{"formula": "Zr2O2STe", "sg": "P21", "xc": "LDA", "compression modulus [GPa]": 132}
{"formula": "TiInO3", "sg": "R3c", "xc": "SevenNet-0 (machine-learned potential)", "compression modulus [GPa]": 127}
{"formula": "ordered Sn0.5Ge0.125Si0.375", "sg": "Pm", "xc": "SevenNet-l3i5 (machine-learned potential)", "compression modulus [GPa]": 59}
{"formula": "MgCdInGa3O8", "sg": "R3m", "xc": "SevenNet-l3i5 (machine-learned potential)", "compression modulus [GPa]": 150}